Computed values

GeH4 (I-43m, No. 217) by optB88-vdW -> ΔEf 0.06 eV atom⁻¹
Ti3Cr2C2N3 (I4mm), at 12 GPa by PBEsol -> volume change -3.960 %
Mg2HfZrN4 (P2/m), +2% biaxial strain in the (001) plane, other dimensions held by PBEsol -> orientationally averaged effective hole mass (harmonic average) 0.467 m0, energy relative to the unstrained structure 12.86 meV/atom, direction-averaged in-plane stress σip (positive for tension) 8.791 GPa
YbPd2Pt (P4/mmm, No. 123), under biaxial strain of -1.6% in the (001) plane by r2SCAN+D3(BJ)-ATM -> ⟨vF⟩ 0.728 10⁵ m/s, energy relative to the unstrained structure 5.483 meV/atom, direction-averaged in-plane stress σip (positive for tension) -3.134 GPa
AgAlGeS4 (P1) by r²SCAN (remark: doubtful) -> orientationally averaged effective hole mass (harmonic average) 1.254 m0
K3MgZn2Sb3O12 (C2) by SevenNet-l3i5 (machine-learned potential) -> incompressibility 33 GPa
MgGa (C2/m, No. 12) by TPSS -> density of states within about 0.2 eV of the Fermi energy 0.369 states/eV per atom, ⟨vF⟩ 10.65 10⁵ m/s
AgCo (P4/mmm, No. 123) by SevenNet-l3i5 (machine-learned potential) -> ΔEf 0.44 eV atom⁻¹
ordered YAuSi0.25Ge0.75 (Cm, No. 8), under biaxial strain of -1.2% in the (010) plane by MACE-MPA-0 (machine-learned potential) -> volume 20.7 Å^3/atom
Se (C2221), -1% uniaxial strain along [010] by HSE12 -> calculated band gap 1.89 eV; vs measured: unstrained Se (P3121): band gap = 1.74 eV
ordered CdS0.25Te0.75 (P3m1, No. 156) by PBEsol -> C33 74.28 GPa, C44 11.62 GPa, polycrystalline Poisson's ratio ν (Hill average) 0.359, longitudinal acoustic velocity (polycrystalline average) 3.334 km s⁻¹, vt (polycrystal) 1.562 km s⁻¹, elastic Debye temperature θD 165.1 K
ZnLi7 (Fm-3m, No. 225) by PBEsol -> lowest ω_opt(Γ) (< 0 if imaginary) 86.10 1/cm
Pb3Hg2ZnTe6 (Cm, No. 8) by LDA -> calculated minimum direct band gap 1.005 eV
SrSnZnSb2 (Cmc21) by TPSS (remark: doubtful: it includes the strain energy of another functional's geometry) -> ΔEf -0.43 eV atom⁻¹
Ag2HgSiSe3Te (Cm, No. 8), under biaxial strain of -1.5% in the (010) plane by PET-OMat-S (machine-learned potential) -> volume 27.7 Å^3/atom
Hf2CoSi2 (C2/m, No. 12), under biaxial strain of +1.5% in the (001) plane by PBEsol -> density of states within about 0.2 eV of the Fermi energy 0.650 states/eV per atom, energy relative to the unstrained structure 7.499 meV/atom, direction-averaged in-plane stress σip (positive for tension) 5.191 GPa
CrIr2Rh (P4/mmm, No. 123) by TM (remark: doubtful: it includes the strain energy of another functional's geometry) -> ΔEf -0.17 eV atom⁻¹
RuYF6 (R-3m, No. 166) by PBEsol (remark: without LO-TO splitting) -> ω_max(Γ) 629 1/cm
TlRuCrO6 (P-31m, No. 162) by PBEsol (remark: doubtful) -> energy difference ΔE with respect to the P312 ordered configuration -6.526 meV/atom
SbSe2 (C2/m, No. 12) by HSE06+D3 -> calculated band gap 1.25 eV
MnFe5Al4 (P4/mmm) by HISS (remark: doubtful: it relaxed to a cell whose proportions differ from the given one's by over 8%) -> net spin moment 1.80 Bohr magnetons per atom
SrSn2Te3 (Immm, No. 71) by r²SCAN -> lowest ω_opt(Γ) (< 0 if imaginary) -50.65 1/cm
Pu2Pt2Ge (P4/mbm) by PBEsol (remark: not the ground state) -> net spin moment 2.02 Bohr magnetons per atom
HfNbCoSi2 (C2/m, No. 12), under biaxial strain of +3% in the (010) plane by HSE06 -> calculated band gap 0.00 eV